r²SCAN with HSE06 band edges predicts that F on O's site in alpha-SrSiO3 [C2/c] (site 8f at 0.22 0.41 0.38) has a ZPL (h⁺ capture at q = -1) of 4.54 eV, a Franck-Condon shift dFC for capture of a hole by a center of charge -1 of 2.00 eV, an average phonon energy for hole capture in charge state -1 of 61 meV, a Huang–Rhys factor (lower bound) for hole capture in the -1 charge state of 33.0, a classical barrier ΔEb for non-radiative hole capture in the -1 charge state of 0.81 eV and an emission maximum assuming radiative hole capture by a center of charge -1 of 2.54 eV.
r²SCAN with HSE06 band edges predicts that S on Zn's site in Zn2TeS [Cm] (site 2a at 0.23 0 0.75) has a ZPL (h⁺ capture at q = -1) of 1.12 eV and a Franck-Condon shift dFC for capture of a hole by a center of charge -1 of 0.88 eV.
r²SCAN with HSE06 band edges predicts that a substitutional sulfur impurity at the fluorine site (S(F)) in Ba₂TiOF₆ [Cc, #9] (position 4a, x/a = 0.06, y/b = 0.41, z/c = 0.18) (remark: further charges may be stable) has a ZPL (h⁺ capture at q = -1) of 3.25 eV, a Franck-Condon shift dFC for capture of a hole by a center of charge -1 of 1.26 eV, an average phonon energy for hole capture in charge state -1 of 54 meV, a Huang–Rhys factor (lower bound) for hole capture in the -1 charge state of 23.3, a classical barrier ΔEb for non-radiative hole capture in the -1 charge state of 0.79 eV and an emission maximum assuming radiative hole capture by a center of charge -1 of 1.99 eV.
r²SCAN+rVV10 with HSE06 band edges predicts that a carbon vacancy (V(C)) in C₇H₇NO₆Sr [P1̄, #2] (Wyckoff position 2i (0.18, 0.68, 0.91)) has an E_ZPL (electron capture, initial charge +1) of 3.21 eV, a relaxation energy for electron capture in charge state +1 of 0.92 eV, a mean phonon energy Eph for capture of an electron by the +1 charge state of 116 meV, a classical energy barrier to non-radiative electron capture by the defect in charge state +1 of 1.42 eV, a free-to-bound emission peak (radiative electron capture, initial q = +1) of 2.29 eV and a FWHM at 300 K of the luminescence from electron capture by a centre of charge +1 of 0.78 eV.
r²SCAN with HSE06 band edges gives the silicon self-interstitial (Siᵢ) in 24R-silicon carbide (remark: further charges may be stable) an E_ZPL (electron capture, initial charge +4) of 1.31 eV, a relaxation energy for electron capture in charge state +4 of 0.11 eV, a free-to-bound emission peak (radiative electron capture, initial q = +4) of 1.20 eV and a FWHM at 300 K of the luminescence from electron capture by a centre of charge +4 of 0.18 eV.
r²SCAN with HSE06 band edges gives aluminum on the sulfur site (Al(S)) in chalcopyrite copper aluminum sulfide an E_ZPL (electron capture, initial charge +1) of 1.67 eV, a relaxation energy for electron capture in charge state +1 of 0.23 eV, a mean phonon energy Eph for capture of an electron by the +1 charge state of 34 meV, a lower bound on the Huang–Rhys factor S for electron capture in charge state +1 of 6.7, a classical energy barrier to non-radiative electron capture by the defect in charge state +1 of 2.26 eV and a free-to-bound emission peak (radiative electron capture, initial q = +1) of 1.44 eV.
r²SCAN with HSE06 band edges gives a substitutional zirconium impurity at the scandium site (Zr(Sc)) in Sc₂WO₆ [P4₂/mnm, #136] (remark: further charges may be stable) a ZPL (h⁺ capture at q = 0) of 3.17 eV, a Franck-Condon shift dFC for capture of a hole by a center of charge 0 of 0.87 eV, an average phonon energy for hole capture in charge state 0 of 88 meV, a Huang–Rhys factor (lower bound) for hole capture in the 0 charge state of 9.9, a classical barrier ΔEb for non-radiative hole capture in the 0 charge state of 1.52 eV and an emission maximum assuming radiative hole capture by a center of charge 0 of 2.30 eV.
r²SCAN with HSE06 band edges gives a substitutional europium impurity at the lithium site (Eu(Li)) in Li₂MgBr₄ [Cmmm, #65] an E_ZPL (electron capture, initial charge +2) of 4.63 eV, a relaxation energy for electron capture in charge state +2 of 0.52 eV, a mean phonon energy Eph for capture of an electron by the +2 charge state of 25 meV, a lower bound on the Huang–Rhys factor S for electron capture in charge state +2 of 20.8, a classical energy barrier to non-radiative electron capture by the defect in charge state +2 of 8.09 eV and a free-to-bound emission peak (radiative electron capture, initial q = +2) of 4.11 eV.